A surface Ir atom (bonded to H, O and 9 Ir; 1.2 Å below the adsorbate-free surface's top heavy atom; one of 2 alike) beside reacted SiH4 (split into SiH2 (on Ir and O) and 2 × H (on Ir)) on Ir(111)-(2×2) with 0.25 ML of O in fcc sites (θ = 0.98 nm⁻²) was studied in PBEsol ΔSCF on r2SCAN+rVV10 geometries (remark: its lab check passed, but had no case like this; other products may be lower), where its binding energy Eb of the iridium 4f7/2 level with respect to the Fermi energy after calibration to one experimental line equals 60.63 eV and its binding energy offset of the iridium 4f7/2 photoemission peak from the substrate's own peak equals -0.17 eV.